{"compound": "the gas-phase reaction WCl(OH)5 → W(OH)5 + Cl", "method": "ωB97M(2)//PBE0-D3(BJ)", "DH_298 (bond dissociation enthalpy) [kJ/mol]": 278.5}
{"compound": "clean Si(001)-(2×1) surface", "system": "reaction H2O(g) → OH* + H* (dissociative adsorption) at neighbouring atoms of two dimers in one row (bare Si and bare Si), 2.36 nm² supercell", "method": "HSE06-D3(BJ)//r²SCAN+rVV10", "remark": "not checked against measurements", "E_ads of the unreacted molecule (negative = bound) [eV]": -0.89}